Compound, Symmetry, Case, Method, Remark, Result
Fr2ZnTe2, Ibam, -, PBEsol, -, static dielectric constant 9.1
InGaAsP, P-4m2, -0.75% uniaxial strain along [001], HSE06, -, lattice constant a 4.094 Å; lattice constant c 11.54 Å; density 4.985 g/cm³; mean distance to the nearest neighbour 2.477 Å; shortest distance from P to its first shell of neighbours 2.415 Å; longest distance from P to its first shell of neighbours 2.544 Å
Ga2TaNbO8, Cm, -, LDA, doubtful: it includes the strain energy of another functional's geometry, energy of mixing from GaNbO4 and GaTaO4 in the C2/m structure -0.048 meV/atom
InGaAlN3, P3m1, -3% biaxial strain in the (11-20) plane, PET-OMat-S (machine-learned potential), -, mean lattice thermal conductivity at 300 K 64.44 W/(m K); lattice thermal conductivity across the c axis at 300 K 76.85 W/(m K); lattice thermal conductivity along the c axis at 300 K 39.62 W/(m K); mean lattice thermal conductivity at 300 K with a single isotope of each element 66.17 W/(m K)
MgCu2ZnGa2, P-3m1, -, r2SCAN+SOC, -, formation energy -0.06 eV/atom
Ti3Pt3Ge2Pb, I-4m2, -, PBEsol, -, volume 18.3 Å³/atom
Sr2AlNbO6, I4/m, -, r2SCAN, doubtful, calculated smallest direct gap 3.463 eV
Mo2GeSi3, Amm2, -, HSE06, -, volume 13.6 Å³/atom